Calculated properties

formula & symmetry & method & remark & formation energy [eV/atom] \\
\hline
intermetallic Sc$_4$ZrAg & P4/mmm & DFT-HSE06 & doubtful: it includes the strain energy of another functional's geometry & -0.05 \\